{"compound": "VIr3", "space_group": "Pm-3m", "system": "Cd substituting for V, 1 in 8", "method": "r²SCAN+SOC", "DOS near E_F (about ±0.4 eV) [states/eV per atom]": 0.613}
{"compound": "Ta2WAu", "space_group": "Ama2", "method": "r²SCAN+SOC", "DOS near E_F (about ±0.4 eV) [states/eV per atom]": 0.979}